Rb10O3Br4 (space group I4/mmm) / r2SCAN+rVV10 / volume: 33 Å³/atom